Simulation summary

At the MACE-MPA-0+D3(BJ) (machine-learned potential) level, Bi3SbSeTe5 [Pm] (ε_biax = +1% in the (001) plane, all other strains zero) shows a strain energy per atom of 1.758 meV per atom and a mean in-plane stress (negative in compression) of 0.845 GPa.
At the PBEsol level, Pb4CdTe5 [I4/mmm] (+2% biaxial strain in the (001) plane, other dimensions held) shows a strain energy per atom of 8.980 meV per atom and a mean in-plane stress (negative in compression) of 2.148 GPa.
According to r2SCAN, HgZn4S2Se3 [R3m] (biaxially strained by -2.4% in the (10-10) plane) has a strain energy per atom of 9.522 meV per atom and a mean in-plane stress (negative in compression) of -2.758 GPa.
According to TPSS, In6WO12 [R-3] (+2.4% uniaxial strain along [0001]) has a strain energy per atom of 3.893 meV per atom and a uniaxial stress (+ tensile, − compressive) of 4.309 GPa.
At the LDA level, TiS3 (titanium trisulfide) [P21/m] ([010]–[001] shear strain: +4.5%) shows a strain energy per atom of 3.023 meV per atom and a shear stress of 1.219 GPa.
At the MACE-MPA-0 (machine-learned potential) level, InS (indium monosulfide) [Pnnm] ([010]–[100] shear strain: +3.38%) shows a strain energy per atom of 1.891 meV per atom and a shear stress of 0.718 GPa.
According to HISS, Sr2Pd3CuBi4 [P-4m2] (-2.4% strain applied along the [100] axis) (remark: doubtful) has a strain energy per atom of 1.258 meV per atom.
At the r²SCAN+rVV10 level, Ba2Sr4N3H3 [C2/m] (+1.5% biaxial strain in the (010) plane, other dimensions held) shows a strain energy per atom of 2.549 meV per atom and a mean in-plane stress (negative in compression) of 1.299 GPa.